| compound | space group | experimental value | functional | result |
|---|---|---|---|---|
| AsBiO₄ | C2/c | AsBiO4 (monoclinic, P21/c): density 7.14 g/cm³ (298 K) | r2SCAN+rVV10 | density 8.59 g/cm³; energy above competing phases 127 meV/atom; cohesive energy 4.21 eV/atom |
| Al₄Na₂O₇ | P3̄ | - | DFT-r2SCAN | density 3.30 g/cm³; cohesive energy 5.76 eV/atom |
| BaN₃Zr₂ | P3̄m1 | - | DFT-r2SCAN | density 6.88 g/cm³; energy above competing phases 58 meV/atom; cohesive energy 6.25 eV/atom; states at Fermi level 0.22 per eV per atom |
| AgAs₃Cu₂O₁₂Pb₂ | I4₁/a | - | DFT-r2SCAN | density 6.82 g/cm³; energy above competing phases 62 meV/atom; cohesive energy 4.09 eV/atom |
| CsBaP | Pnma | - | DFT-r2SCAN | density 4.28 g/cm³; energy above competing phases -51 meV/atom; cohesive energy 2.93 eV/atom |
| B₅CN₄ | C2/m | - | DFT-r2SCAN | density 2.20 g/cm³; energy above competing phases 123 meV/atom; cohesive energy 6.77 eV/atom; states at Fermi level 0.04 per eV per atom |
| Ba2SrCa2Ge2N6 | C2/m | - | DFT-r2SCAN | density 4.84 g/cm³; cohesive energy 4.34 eV/atom |
| C₂CuN₃ | Cmcm | - | r2SCAN+rVV10 | density 2.83 g/cm³; energy above competing phases 346 meV/atom; cohesive energy 5.33 eV/atom |
| La3Ag | P4/mmm | - | DFT-r2SCAN | density 6.75 g/cm³; energy above competing phases 20 meV/atom; cohesive energy 3.78 eV/atom; states at Fermi level 1.34 per eV per atom |
| FeNa₂O₄Rh | P2/m | - | r2SCAN+U | density 5.24 g/cm³; energy above competing phases -3 meV/atom |
| Bi₂Ca₃O₆ | P2₁/c | - | DFT-r2SCAN | density 5.60 g/cm³; energy above competing phases 127 meV/atom; cohesive energy 4.75 eV/atom |
| GdNaO₆Ti₂ | Cmc2₁ | - | DFT-r2SCAN | density 5.39 g/cm³; energy above competing phases 39 meV/atom; cohesive energy 6.43 eV/atom |
| Bi₃Sb | Im3̄m | - | r2SCAN+rVV10 | density 9.50 g/cm³; energy above competing phases 66 meV/atom; cohesive energy 2.55 eV/atom; states at Fermi level 0.54 per eV per atom |
| Cu₂In₂S₅Sn | P1 | - | optB86b-vdW | density 4.72 g/cm³ |
| Ge₃Ti | Pm3̄m | - | DFT-PBEsol | density 6.71 g/cm³; energy above competing phases 339 meV/atom; states at Fermi level 0.78 per eV per atom |
| C₂MnO₆Sr | R32 | - | r2SCAN+U | density 3.56 g/cm³; energy above competing phases 39 meV/atom |
| B₄MoRu | P6̄m2 | - | DFT-r2SCAN | density 7.26 g/cm³; energy above competing phases 57 meV/atom; cohesive energy 6.44 eV/atom; states at Fermi level 0.32 per eV per atom |
| BiCaFeO₆Ti | R3 | - | r2SCAN+U | density 6.21 g/cm³ |
| Pm₃S₄ | I4̄3d | - | r2SCAN+rVV10 | density 6.11 g/cm³; energy above competing phases 34 meV/atom; states at Fermi level 0.65 per eV per atom |
| WO2F | C2/c | - | r2SCAN+U | density 6.59 g/cm³; energy above competing phases 60 meV/atom |
| Ba₄CsNb₃O₁₈SrTa₃ | Pmm2 | - | DFT-r2SCAN | density 7.61 g/cm³; energy above competing phases 41 meV/atom; cohesive energy 6.57 eV/atom; states at Fermi level 0.26 per eV per atom |
| ScZrP2 | P4/mmm | - | DFT-r2SCAN | density 4.43 g/cm³; energy above competing phases 7 meV/atom; cohesive energy 5.75 eV/atom; states at Fermi level 0.33 per eV per atom |
| BaLu2O4 | Cmcm | - | DFT-r2SCAN | density 8.72 g/cm³; energy above competing phases 45 meV/atom; cohesive energy 6.68 eV/atom |
| Ba₂Re₆S₁₁ | R3̄c | - | DFT-r2SCAN | density 7.31 g/cm³; energy above competing phases -73 meV/atom; cohesive energy 5.30 eV/atom |
| ThNb3O6 | P6322 | - | DFT-r2SCAN | density 7.59 g/cm³; energy above competing phases 137 meV/atom; cohesive energy 7.06 eV/atom; states at Fermi level 0.43 per eV per atom |
| AgGeScSe₃ | R3m | - | DFT-r2SCAN | density 5.36 g/cm³; energy above competing phases 58 meV/atom; cohesive energy 3.95 eV/atom |
| CuOTl | P4/nmm | - | r2SCAN+U | density 7.89 g/cm³; energy above competing phases 26 meV/atom |
| Sc3AlB | Pm-3m | - | DFT-r2SCAN | density 2.86 g/cm³; energy above competing phases 162 meV/atom; states at Fermi level 0.97 per eV per atom |
| Ga₂O₈V₃ | C2/c | - | r2SCAN+U | density 4.98 g/cm³; energy above competing phases 27 meV/atom |
| Hf₂N₄ScZr | P4/mmm | - | DFT-r2SCAN | density 9.82 g/cm³; energy above competing phases 29 meV/atom; cohesive energy 7.24 eV/atom; states at Fermi level 0.25 per eV per atom |
| BiNiO₃ | P2₁/c | - | DFT-r2SCAN | density 8.55 g/cm³; energy above competing phases 94 meV/atom; cohesive energy 4.18 eV/atom |
| Cs2NaAcF6 | Fm-3m | - | DFT-r2SCAN | density 5.06 g/cm³; energy above competing phases 60 meV/atom; cohesive energy 4.64 eV/atom |